Simulation summary

When a Te vacancy (V_Te) in monoclinic Sr2MgTeO6 (C2/m, no. 12) is calculated with r2SCAN with HSE06 band edges, the N_unpaired (q = -5) is 1 and the N_unpaired (q = -6) is 0.00. When a F-for-O substitution (F_O) in monoclinic Ca5ZnO6 (C2/m, no. 12) (Wyckoff position 8j (0.24, 0.34, 0.75)) is calculated with r2SCAN with HSE06 band edges, the N_unpaired (q = +1) is 0.00, the N_unpaired (q = 0) is 1 and the N_unpaired (q = -1) is 0.00. When an O-on-Cl antisite defect (O_Cl) in matlockite-type NdOCl is calculated with r2SCAN with HSE06 band edges, the N_unpaired (q = +2) is 1, the N_unpaired (q = +1) is 0.00, the N_unpaired (q = 0) is 1 and the N_unpaired (q = -1) is 0.00. We ran r2SCAN with HSE06 band edges on a N vacancy (V_N) in triclinic Hf2ON2 (P1, no. 1) (Wyckoff site 1a, x = 0.74, y = 0.49, z = 0.95) and found that its N_unpaired (q = +3) is 0.00, its N_unpaired (q = +2) is 1, its N_unpaired (q = +1) is 0.00 and its N_unpaired (q = 0) is 1. We ran r2SCAN with HSE06 band edges on a Ge vacancy (V_Ge) in kesterite-type Ag2ZnGeS4 (remark: further charges may be stable) and found that its N_unpaired (q = +2) is 0.00, its N_unpaired (q = +1) is 1, its N_unpaired (q = 0) is 0.00, its N_unpaired (q = -1) is 1 and its N_unpaired (q = -2) is 0.00. We ran r2SCAN with HSE06 band edges on a Ca-for-La substitution (Ca_La) in rhombohedral La2MgNiO6 (R-3, no. 148) and found that its N_unpaired (q = +1) is 0.00, its N_unpaired (q = 0) is 1 and its N_unpaired (q = -1) is 0.00. We ran r2SCAN with HSE06 band edges on a Se-for-P substitution (Se_P) in orthorhombic BaAu2P4 (Fddd, no. 70) (remark: further charges may be stable) and found that its N_unpaired (q = +1) is 0.00 and its N_unpaired (q = 0) is 1. When a S-for-F substitution (S_F) in rhombohedral ZnPdF6 (R-3, no. 148) is calculated with r2SCAN with HSE06 band edges, the N_unpaired (q = +2) is 1 and the N_unpaired (q = 0) is 1. When a Ti vacancy (V_Ti) in tetragonal PbTiO3 (P4mm, no. 99) is calculated with r2SCAN with HSE06 band edges, the N_unpaired (q = +1) is 1, the N_unpaired (q = 0) is 2, the N_unpaired (q = -1) is 1, the N_unpaired (q = -2) is 0.00 and the N_unpaired (q = -4) is 0.00. When a Ti-for-Mo substitution (Ti_Mo) in 2H-MoS2 is calculated with r2SCAN+rVV10 with HSE06 band edges, the N_unpaired (q = 0) is 0.00, the N_unpaired (q = -1) is 1 and the N_unpaired (q = -2) is 0.00. We ran r2SCAN with HSE06 band edges on H at an interstitial site (H_i) in rosiaite-type CaSb2O6 (remark: further charges may be stable) and found that its N_unpaired (q = +1) is 0.00 and its N_unpaired (q = 0) is 1. We ran r2SCAN with HSE06 band edges on an As vacancy (V_As) in orthorhombic Ca5Ga2As6 (Pbam, no. 55) (4h site at (0.02, 0.41, 0.5)) and found that its N_unpaired (q = +1) is 0.00, its N_unpaired (q = 0) is 1 and its N_unpaired (q = -1) is 0.00. When an Y-for-Ba substitution (Y_Ba) in trigonal Ba5Pt2O9 (P321, no. 150) (Wyckoff position 2d (1/3, 2/3, 0.25)) is calculated with r2SCAN with HSE06 band edges, the N_unpaired (q = +1) is 0.00, the N_unpaired (q = 0) is 1 and the N_unpaired (q = -1) is 0.00. When the O self-interstitial (O_i) in monoclinic Ca2V2O7 (C2/m, no. 12) is calculated with r2SCAN with HSE06 band edges, the N_unpaired (q = +2) is 2, the N_unpaired (q = +1) is 1, the N_unpaired (q = 0) is 0.00, the N_unpaired (q = -1) is 1 and the N_unpaired (q = -2) is 0.00. When F on S's site in WSeS (P-6m2) is calculated with r2SCAN+rVV10 with HSE06 band edges, the N_unpaired (q = +1) is 0.00 and the N_unpaired (q = 0) is 1. When a Se vacancy (V_Se) in tetragonal BiAl2Se4 (P4/nnc, no. 126) is calculated with r2SCAN+rVV10 with HSE06 band edges, the N_unpaired (q = +2) is 0.00, the N_unpaired (q = 0) is 0.00, the N_unpaired (q = -2) is 0.00 and the N_unpaired (q = -3) is 1. When a Ru-for-Zr substitution (Ru_Zr) in m-ZrO2 is calculated with r2SCAN with HSE06 band edges (remark: further charges may be stable), the N_unpaired (q = +4) is 0.00, the N_unpaired (q = +3) is 1, the N_unpaired (q = +2) is 2, the N_unpaired (q = +1) is 3, the N_unpaired (q = -1) is 1 and the N_unpaired (q = -2) is 0.00. We ran r2SCAN with HSE06 band edges on N on O's site in W2O3(PO4)2 (Pnma) (site 4c at 0.49 0.25 0.11) (remark: further charges may be stable) and found that its N_unpaired (q = +3) is 0.00, its N_unpaired (q = +2) is 1, its N_unpaired (q = +1) is 0.00 and its N_unpaired (q = -1) is 0.00. We ran r2SCAN with HSE06 band edges on Ca vacancy in Ca3Ga2N4 (C2/c) (site 4e at 0 0.1 0.25) and found that its N_unpaired (q = -1) is 1 and its N_unpaired (q = -2) is 0.00. We ran r2SCAN with HSE06 band edges on a N-for-O substitution (N_O) in wakefieldite (YVO4) (remark: further charges may be stable) and found that its N_unpaired (q = +3) is 0.00, its N_unpaired (q = +2) is 1, its N_unpaired (q = 0) is 1 and its N_unpaired (q = -1) is 0.00. When the Ga self-interstitial (Ga_i) in ordered inverse spinel MgGa2O4 (P4_122, no. 91) is calculated with r2SCAN with HSE06 band edges, the N_unpaired (q = +3) is 0.00, the N_unpaired (q = +2) is 1 and the N_unpaired (q = +1) is 0.00. When a Hf-on-Sn antisite defect (Hf_Sn) in orthorhombic HfSnS3 (Pnma, no. 62) is calculated with r2SCAN+rVV10 with HSE06 band edges (remark: further charges may be stable), the N_unpaired (q = +2) is 0.00 and the N_unpaired (q = +1) is 1. We ran r2SCAN with HSE06 band edges on Nb vacancy in BiNbO4 (P-1) (site 2i at 0.26 0.67 0.18) (remark: further charges may be stable) and found that its N_unpaired (q = -1) is 2 and its N_unpaired (q = -5) is 0.00. We ran r2SCAN with HSE06 band edges on a Li-for-Sr substitution (Li_Sr) in monoclinic Sr2In2O5 (C2/m, no. 12) (remark: further charges may be stable) and found that its N_unpaired (q = 0) is 1 and its N_unpaired (q = -1) is 0.00.